Computed values

An O atom (bonded to 2 In, 1 Ga and 1 Zn; 2.88 Å from the defect) at an O vacancy (charge +2; the missing O was bonded to 2 In, 1 Ga and 1 Zn; nearest metals Ga at 1.6 Å, Zn at 1.9 Å, In at 2.5 Å, In at 2.7 Å and In at 3.3 Å) in amorphous phase of In-Ga-Zn-O with 2:1:2 cation stoichiometry was studied in r2SCAN (remark: such values missed their lab check; a learned potential made the glass; includes a lasting rearrangement of the glass), where its ¹⁷O QCC (C_Q) equals -3.15 MHz and its η_Q equals 0.35.